Simulation summary

Calculations on Cr1 P1 Ti1 (10-10) (space group P-62m, hexagonal) (11.0 Å film) with GGA-PBEsol (remark: doubtful) yield a workfunction of 4.1 eV.
With LDA, we obtain for AuCu3-type ScIn3 (111) (space group Pm-3m, cubic) (10.3 Å film) a workfunction of 4.3 eV.
Calculations on a two-dimensional crystal of Mo1 Re1 Se4 (space group Cm, monoclinic) (3 layers) with r²SCAN yield a workfunction of 4.4 eV.
Calculations on Co1 Ni2 Si6 (100) (space group I4/mmm, tetragonal) (5.7 Å film) with GGA-PBEsol yield a workfunction of 5.0 eV.
Calculations on niobium gallium carbide (10-10) (space group P6_3/mmc, hexagonal) (13.4 Å film) with LDA yield a workfunction of 4.3 eV.
Calculations on a thin film exposing the (001) face of gold (about 10 Å thick) with LDA yield a workfunction of 5.4 eV.
With LDA, we obtain for B20 manganese monosilicide (001) (8.9 Å film) a workfunction of 4.4 eV.
Calculations on a Bi-for-Mo substitution in a sheet of ordered W0.5Mo0.5S2 (16.7% Bi) with LDA yield a workfunction of 5.7 eV.
Calculations on a sheet of TiSnS2Se2 (space group C2/m) (1 layer) with LDA yield a workfunction of 6.0 eV.
With GGA-PBE, we obtain for Sb substituting for Sn in a sheet of TiSn2S6 (1 in 6) a workfunction of 6.0 eV.
With r2SCAN+rVV10, we obtain for Sn1 Ti3 (001) (space group Cmcm, orthorhombic) (7.0 Å film) a workfunction of 4.3 eV.
Calculations on the (001) surface plane of ferrite (iron) (4.3 Å film) with PBE+rVV10L yield a workfunction of 3.9 eV. As measured, the (001) surface of Fe (Im-3m) has a work function of 4.68 eV (bcc, single crystal, (001) face).
With optB86b-vdW, we obtain for a two-dimensional crystal of Nb1 S1 Se1 (space group R3m, rhombohedral) (4 layers) (remark: doubtful) a workfunction of 6.0 eV.
Calculations on Ge1 Si1 Ti1 (100) (space group C2/c, monoclinic) (8.5 Å film) with r²SCAN yield a workfunction of 4.3 eV.
With GGA-PBE, we obtain for a P-for-S substitution in a sheet of indium monosulfide (25% P) (remark: doubtful) a workfunction of 5.5 eV.
With r2SCAN+SOC, we obtain for Li1 Pt2 Sn1 (10-10) (space group P6_3/mmc, hexagonal) (11.7 Å film) a workfunction of 4.6 eV.